Computed values

Formula & Symmetry & Case & Functional & Remark & Result \\
\hline
wurtzite AlN & P63mc & Zr on Al's site next to interstitial H, charge -1, spin 1/2, about Cs symmetry, nucleus: N with 4 Al at 1.83 to 1.92 Å, 3.63 Å from the atom with the most spin & DD-PBE0 on HSE06 geometries & - & isotropic hyperfine parameter A_iso of ¹⁴N 10.5 MHz; dipolar hyperfine coupling T of ¹⁴N (A∥ = A_iso + 2T) 0.86 MHz; e²Qq/h (¹⁴N) -0.81 MHz; site spin magnetisation (Voronoi-cell integration) 0.021 electrons \\
h-BN & P63/mmc & Al on B's site next to Si on B's site, at the measured lattice, charge 0, spin 1/2, about C1 symmetry, nucleus: N with 3 B at 1.44 to 1.45 Å, 3.76 Å from the atom with the most spin & HSE06 & - & isotropic hyperfine parameter A_iso of ¹⁴N 2.65 MHz; dipolar hyperfine coupling T of ¹⁴N (A∥ = A_iso + 2T) 0.52 MHz; e²Qq/h (¹⁴N) -0.09 MHz; site spin magnetisation (Voronoi-cell integration) 0.014 electrons; s-orbital spin population in the atom's PAW sphere 0.001 electrons; integrated p spin density inside the atomic PAW sphere 0.005 electrons \\
wurtzite gallium nitride & P63mc, no. 186 & Mn–Mg defect pair (MnGa–MgGa), charge -1, spin 2, about Cs symmetry, nucleus: N with 1 Mn at 1.89 Å, 2 Ga at 1.92 Å and 1 Mg at 2.09 Å, 1.89 Å from the atom with the most spin & PBEsol on HSE06 geometries & - & isotropic hyperfine parameter A_iso of ¹⁴N 0.49 MHz; dipolar hyperfine coupling T of ¹⁴N (A∥ = A_iso + 2T) -1.40 MHz; e²Qq/h (¹⁴N) -1.29 MHz; site spin magnetisation (Voronoi-cell integration) 0.020 electrons \\
β-silicon nitride & P63/m, no. 176 & Pd at the Si position (PdSi), charge -1, spin 3/2, about Cs symmetry, nucleus: N with 2 Si at 1.68 Å and 1 Pd at 1.95 Å, 1.95 Å from the atom with the most spin & DD-PBE0 on HSE06 geometries & the ground state is unsure & isotropic hyperfine parameter A_iso of ¹⁴N 13.2 MHz; dipolar hyperfine coupling T of ¹⁴N (A∥ = A_iso + 2T) -3.12 MHz; e²Qq/h (¹⁴N) -1.46 MHz; site spin magnetisation (Voronoi-cell integration) 0.367 electrons \\